{"compound": "cubic Gd-Pt compound GdPt₃", "space_group": "Pm-3m", "method": "r²SCAN", "shear modulus [GPa]": 71.2, "Young's modulus [GPa]": 189}
{"compound": "ScRuSi", "space_group": "P-62m", "method": "r²SCAN", "shear modulus [GPa]": 109, "Young's modulus [GPa]": 269}
{"compound": "orthorhombic LaScO₃", "method": "r²SCAN", "shear modulus [GPa]": 86, "Young's modulus [GPa]": 221}
{"compound": "cubic ruthenium phosphide RuP", "space_group": "P2₁3", "system": "spin polarization neglected", "method": "r²SCAN", "shear modulus [GPa]": 91, "Young's modulus [GPa]": 239}
{"compound": "trigonal silver aluminum sulfide AgAlS₂", "space_group": "P3m1", "method": "r²SCAN", "shear modulus [GPa]": 34, "Young's modulus [GPa]": 89}
{"compound": "CaCl2-type PtO₂", "method": "r²SCAN", "shear modulus [GPa]": 99, "Young's modulus [GPa]": 261}
{"compound": "Hf12Ta2Sn", "space_group": "R-3", "method": "r²SCAN", "shear modulus [GPa]": 21.8, "Young's modulus [GPa]": 61.6}
{"compound": "trigonal rubidium mercury fluoride Rb₂Hg₃F₉", "space_group": "P-3m1", "method": "r²SCAN", "shear modulus [GPa]": 17, "Young's modulus [GPa]": 46}